Computed values

According to DFT (r2SCAN), N occupying the oxygen site in underdense a-InGaZnO<sub>4</sub> (ρ = 5.24 g cm⁻³) (on a fourfold-coordinated O site with Zn (1.99, 2.00 Å) and In (2.05, 2.16 Å) neighbors in the defect-free host) (remark: a learned potential made the glass; not checked against measurements, and a related check on crystals missed; the RPA puts such levels lower in energy; one site in one model) has a (1+/1-) defect level below the bottom of the conduction band of 0.73 eV.